{"compound": "RbGa3P6O20", "space_group": "C2221, No. 20", "method": "r2SCAN meta-GGA", "conduction-band effective mass along c [m_e]": 0.55, "me* along b [m_e]": 0.56, "electron effective mass along the a axis [m_e]": 0.57}